## monoclinic La2SbS (space group C2/m)
HSE03 results
calculated Eg: 0.00 eV